Task: estimate the r²SCAN+rVV10 result for RbLaSiSe₄ (P2₁/m).
Answer: electron density of states mass 2.0 m_e, effective density of conduction states at 300 K 7e+19 per cm³, distance to the next conduction band 0.31 eV, hole mass 0.66 m_e, hole density of states mass 1.7 m_e and effective density of valence states at 300 K 5.4e+19 per cm³